Simulation summary

## orthorhombic Y2Co3Si5 [Ibam, #72]
r2SCAN results
Y 4d partial density of states at the Fermi level per eV per Y atom: 0.46
Co 3d partial density of states at the Fermi level per eV per Co atom: 0.70
Si 3p partial density of states at the Fermi level per eV per Si atom: 0.22

## tetragonal La2PdGa8 [P4/mmm, #123]
r2SCAN results
spectral width of the hyperbolic regime: 0.00 eV
mean interband ε″ (800–2500 nm): 50

## monoclinic Zn2Cr2O7 [C2/c, #15]
r2SCAN+U results
nearest-neighbour Cr–O distance: 1.64 Å
nearest-neighbour Zn–O distance: 1.95 Å

## HfCo4Al [F-43m]
r2SCAN with spin–orbit coupling results
magnetic polarization J (spin only): 0.80 T

## tetragonal K2TiCl4F [P4/mmm, #123]
r2SCAN+U+rVV10 results
⟨μ_spin(Ti)⟩ including induced moments: 1 μB

## rhombohedral Ni2CoTeO6 [R3, #146]
r2SCAN+U shifted to the HSE06 gap results
threshold energy for direct absorption of 1 per micrometer: 3.69 eV
theoretical onset energy in excess of the band gap E_g: 0.61 eV
threshold energy for direct absorption of 10 per micrometer: 4.40 eV
α_direct at λ = 589 nm: 0.00 per μm
photovoltaic efficiency limit of a 0.5 μm film from direct optical transitions: 1.0 %

## rhombohedral PdRhSe3 [R-3, #148]
r2SCAN results
spectral position of the reflectivity minimum: 530 nm
R at the reflectance dip: 50 %

## tetragonal TiPd2Pt [P4/mmm, #123]
r2SCAN results
electric field gradient V_zz at Ti: 1.06 ×10²¹ V/m²
Ti-site field-gradient asymmetry parameter: 0.00
modulus of the titanium nuclear quadrupole coupling e²Qq/h: 6.31 MHz
maximum titanium nuclear quadrupole resonance (NQR) frequency: 1.35 MHz
electric field gradient V_zz at Pd: -7.07 ×10²¹ V/m²
Pd-site field-gradient asymmetry parameter: 0.23

## hexagonal Y2Ni3Cu [P6_3/mmc, #194]
r2SCAN results
Y 4d partial density of states at the Fermi level per eV per Y atom: 0.49
Ni 3d partial density of states at the Fermi level per eV per Ni atom: 0.33
Cu 3d partial density of states at the Fermi level per eV per Cu atom: 0.11

## cubic Sc2IrPd [Fm-3m, #225]
r2SCAN results
occupation n_3d per Sc atom: 1.8
centroid of the occupied Sc 3d PDOS (E_F = 0): -2.82 eV
occupation n_5d per Ir atom: 8.1
centroid of the occupied Ir 5d PDOS (E_F = 0): -2.96 eV
occupation n_4d per Pd atom: 9.3
centroid of the occupied Pd 4d PDOS (E_F = 0): -3.78 eV

## monoclinic Pu3Br7F [Cm, #8]
r2SCAN+rVV10 results
occupation n_6d per Pu atom: 1.2
centroid of the occupied Pu 6d PDOS (E_F = 0): -4.65 eV
occupation n_5f per Pu atom: 5.5
centroid of the occupied Pu 5f PDOS (E_F = 0): -1.11 eV
occupation n_4p per Br atom: 5.3
centroid of the occupied Br 4p PDOS (E_F = 0): -4.16 eV

## Ta2N [P-31m]
r2SCAN results
absorption cross section per particle volume (C_abs/V) for a small sphere immersed in water, 400 to 700 nm: 11 μm²/μm³
absorption cross section per particle volume (C_abs/V) for a small sphere immersed in water, 700 to 1350 nm: 4.3 μm²/μm³